DFT results

Al2MoO6 (P-31m) was studied in PBEsol, where its average electron effective mass equals 1.69 m_0.